DFT results

formula; space group; method; remark; alloy formation enthalpy from the P4̄m2 parent compounds In₂SbBi and Al₂SbBi [meV per atom]
Al1 Bi1 In1 Sb1; Pmm2; LDA; doubtful: it includes the strain energy of another functional's geometry; 7.558